DFT results

- theta-aluminum(III) oxide, Al-site Mg (Mg_{Al}), charge 0, spin 1/2, on the Al site with 6 O at a mean 1.93 Å, about C1 symmetry, nucleus: Mg with 6 O at 1.96 to 2.12 Å, part of the defect, 2.12 Å from the atom with the most spin: HSE06 (remark: HSE06, which gave the structure, may spread the hole too far; the isotropic part lacks core polarization) smallest-magnitude principal value of the ²⁵Mg hyperfine tensor 1.32 MHz, ²⁵Mg principal hyperfine coupling constant of intermediate magnitude 2.08 MHz, principal value of A(²⁵Mg) with the greatest magnitude 2.09 MHz
- B1 magnesium monoxide, Na–Na complex (Na_{Mg}–Na_{Mg}), charge 0, spin 1, about D2h symmetry, nucleus: Mg with 6 O at 2.07 to 2.20 Å, 4.5 Å from the atom with the most spin, mean of 4 alike: HSE06 (remark: HSE06, which gave the structure, may spread the hole too far; the isotropic part lacks core polarization) smallest-magnitude principal value of the ²⁵Mg hyperfine tensor 0.36 MHz, ²⁵Mg principal hyperfine coupling constant of intermediate magnitude 0.67 MHz, principal value of A(²⁵Mg) with the greatest magnitude 0.69 MHz
- monoclinic hafnium(IV) oxide, Mg–S complex (Mg_{Hf}–S_{O}), charge +1, spin 1/2, on the O site with 3 Hf at a mean 2.08 Å, about C1 symmetry, nucleus: Mg with 6 O at 2.00 to 2.47 Å and 1 S at 2.43 Å, part of the defect, 2.43 Å from the atom with the most spin: HSE06 (remark: this charge is never the stable one; the isotropic part lacks core polarization) smallest-magnitude principal value of the ²⁵Mg hyperfine tensor 0.81 MHz, ²⁵Mg principal hyperfine coupling constant of intermediate magnitude 1.30 MHz, principal value of A(²⁵Mg) with the greatest magnitude 1.36 MHz
- alpha-quartz SiO2 (space group P3221), Mg on Si's site next to Mg on Si's site, charge -1, spin 1/2, about C1 symmetry, nucleus: Mg with 4 O at 1.83 to 2.25 Å, part of the defect, 2.25 Å from the atom with the most spin: HSE06 (remark: the isotropic part lacks core polarization) smallest-magnitude principal value of the ²⁵Mg hyperfine tensor 1.03 MHz, ²⁵Mg principal hyperfine coupling constant of intermediate magnitude 1.83 MHz, principal value of A(²⁵Mg) with the greatest magnitude 1.86 MHz
- beta-gallium sesquioxide, Mg–S complex (Mg_{Ga}–S_{O}), charge 0, spin 1/2, on the O site with 3 Ga at a mean 1.91 Å and the Ga site with 6 O at a mean 2.00 Å, about C1 symmetry, nucleus: Mg with 5 O at 1.97 to 2.14 Å and 1 S at 2.55 Å, part of the defect, 2.55 Å from the atom with the most spin: HSE06 (remark: this charge is never the stable one; the isotropic part lacks core polarization) smallest-magnitude principal value of the ²⁵Mg hyperfine tensor -0.81 MHz, ²⁵Mg principal hyperfine coupling constant of intermediate magnitude -0.82 MHz, principal value of A(²⁵Mg) with the greatest magnitude -3.57 MHz